Calculated properties

Q: What does r²SCAN+D4 give for TaSeS (space group P3m1) (remark: the magnetic order is undecided)?
A: The net magnetic moment μ is 0.25 μ_B/atom.

Task: estimate the r²SCAN+rVV10 result for a (310)-oriented surface of monoclinic Be1 Ra1 Se2 (space group C2/m) (remark: perhaps lowered by a distortion).
Answer: surface energy σ 0.39 J/m^2